First-principles data

According to rMS-RPBEl, Ru6ZnSi (P4/mmm) has an average volume per atom of 13 Å³ per atom.